{"compound": "rhombohedral MgTeO₃·6H₂O", "space_group": "R3", "method": "r²SCAN+rVV10", "valence-band separation Ev1 − Ev2 [eV]": 0.46}
{"compound": "triclinic C₁₅H₁₀BF₂N₃O₂", "space_group": "P-1", "method": "HSE06", "calculated band-gap energy [eV]": 2.15}